{"formula": "K4AgCl6", "sg": "P4/mnc", "xc": "r2SCAN+rVV10", "electron density-of-states effective mass [m_0]": 5.6, "effective density of states for electrons at T = 300 K [cm⁻³]": 3.3e+20, "energy offset of the next same-spin conduction band [eV]": 4.43, "mh [m_0]": 2.4, "density of states effective mass of holes [m_0]": 6.4, "effective density of states in the valence band at 300 K [cm⁻³]": 4e+20}
{"formula": "BaSrMgAs2", "sg": "Cmc21", "xc": "r2SCAN+rVV10", "electron density-of-states effective mass [m_0]": 0.47, "effective density of states for electrons at T = 300 K [cm⁻³]": 8.2e+18, "energy distance from the lowest conduction band to the next [eV]": 0.83, "mh [m_0]": 0.70, "density of states effective mass of holes [m_0]": 0.90, "effective density of states in the valence band at 300 K [cm⁻³]": 2.1e+19}
{"formula": "FrAuSe2", "sg": "P4/mbm", "xc": "r2SCAN+rVV10", "electron density-of-states effective mass [m_0]": 2.0, "effective density of states for electrons at T = 300 K [cm⁻³]": 7.4e+19, "energy distance from the lowest conduction band to the next [eV]": 0.00, "mh [m_0]": 0.95, "density of states effective mass of holes [m_0]": 1.6, "effective density of states in the valence band at 300 K [cm⁻³]": 5.1e+19}
{"formula": "CuTi2O2(PO4)2", "sg": "P21/c", "xc": "DFT-r2SCAN", "electron density-of-states effective mass [m_0]": 13, "effective density of states for electrons at T = 300 K [cm⁻³]": 1.2e+21, "energy offset of the next same-spin conduction band [eV]": 1.17, "mh [m_0]": 47, "density of states effective mass of holes [m_0]": 22, "effective density of states in the valence band at 300 K [cm⁻³]": 2.6e+21}